{"compound": "S substituting for Ir at the Σ3 (111)[1-10] symmetric tilt grain boundary in CsCl-type IrAl", "system": "substituting on the most open Ir site, one solute atom per 0.62 nm²", "method": "r2SCAN", "remark": "not checked against measurements; the solute relaxes over 1 Å off that site", "segregation energy relative to a substitutional site in bulk IrAl (negative = favorable segregation) [eV]": -2.57}
{"compound": "Cl substituting for Ir at the metastable form of the coincidence interface of IrAl(110) with O-terminated α-quartz SiO2(0001)", "system": "one solute atom per 1.27 nm², matched at 10:6 surface cells, rotated by 0°, SiO2 strained by 1.4% and -0.6%", "method": "RPBE", "remark": "not checked against measurements; an idealized interface, with no sites tried inside the SiO2; the partner has distorted; the clean interface may be only metastable; the solute relaxes over 1 Å off that site", "impurity segregation energy at the most favourable site with respect to a substitutional lattice site in bulk IrAl (negative = exothermic) [eV]": -5.17}